{"formula": "adsorbate-free (111) surface of CoSi2 with Si/Co/Si as its top three atomic layers", "case": "C atom (bonded to H, C and S, and to Si of the surface; one of 2 alike) of intact adsorbed thiophene, adsorbed at a surface density of 0.91 × 10¹⁴ per cm²", "xc": "RPBE ΔSCF on r2SCAN+rVV10 geometries", "remark": "not checked against measurements", "core-level C 1s binding-energy shift (relative to C bonded to H, C and S in gaseous thiophene, after adding the adsorbate-free surface's work function) [eV]": -1.04}
{"formula": "bare (110) face of RuAl", "case": "surface Al atom (bonded to 6 Ru and 3 Al, and to Si of the adsorbate; 0.1 Å below the adsorbate-free surface's top heavy atom; one of 2 alike) beside intact adsorbed SiH3, adsorbed at a surface density of 1.00 × 10¹⁴ per cm²", "xc": "r2SCAN ΔSCF on r2SCAN+rVV10 geometries", "remark": "its lab check passed, but had no case like this; partly dissociated, with a bond stretched by over 18%; its calibration, in a metal, may not carry over; at best metastable, as a reacted form is lower", "Al 2p3/2 binding energy (referenced to the Fermi level, calibrated to one measured line) [eV]": 71.64}
{"formula": "Ru (elemental ruthenium)", "sg": "P6_3/mmc, No. 194", "case": "Si solute", "xc": "r2SCAN meta-GGA", "remark": "this method missed its lab check on differences between solutes", "equilibrium vacancy-mechanism diffusion activation energy Q, measured from its lowest-energy site [eV]": 4.26}
{"formula": "reaction Mo(N(CH3)2)4(g) + 8 N2O(g) → Mo(s) + 8 CO(g) + 12 H2(g) + 10 N2(g)", "xc": "rev-vdW-DF2", "remark": "this method missed its lab check, putting depositions too far uphill", "ΔE_elec of reaction [eV]": -5.43, "reaction free energy at 200 °C with each gas at 1 bar [eV]": -22.63, "reaction free energy at 300 °C with each gas at 1 bar [eV]": -25.54, "reaction free energy at 400 °C with each gas at 1 bar [eV]": -28.48}